First-principles data

r²SCAN+rVV10 run on yellow HgI2 [Cmc2_1] finished: distance to the next valence band = 0.00 eV
r²SCAN+rVV10 run on orthorhombic Rb3ScAs2 [Ibam] finished: distance to the next valence band = 0.44 eV
r²SCAN+rVV10 run on Rb3PrAc2Se6 [C2/m] finished: distance to the next valence band = 0.00 eV
r²SCAN+rVV10 run on orthorhombic BiInS [Pnma] finished: distance to the next valence band = 0.00 eV
r²SCAN+rVV10 run on rhombohedral MoTeS [R3m] finished: distance to the next valence band = 1.44 eV
r2SCAN run on double perovskite He2CaZrF6 finished: distance to the next valence band = 0.00 eV
r2SCAN run on monoclinic La3Si2O7Cl3 [P2_1] finished: distance to the next valence band = 0.00 eV
r²SCAN+U run on BaCo4Sb2O12 [I4/m] finished: distance to the next valence band = 0.00 eV
r²SCAN+rVV10 run on tetragonal BaAg2SiSe4 [I-42m] finished: distance to the next valence band = 1.35 eV
r2SCAN run on RhSbTe [P213] finished: distance to the next valence band = 0.42 eV
r2SCAN run on monoclinic Y5O4(TeO3)2Cl3 [C2/m] finished: distance to the next valence band = 0.01 eV
r²SCAN+rVV10 run on monoclinic SnGeOF2 [C2/m] finished: distance to the next valence band = 0.31 eV